Formula & Symmetry & Functional & Remark & ΔH$_{f}$ [eV atom⁻¹] \\
\hline
InAgKCsCl$_{6}$ & F$\bar{4}$3m & r²SCAN+D3(BJ) & doubtful: it includes the strain energy of another functional's geometry & -1.69 \\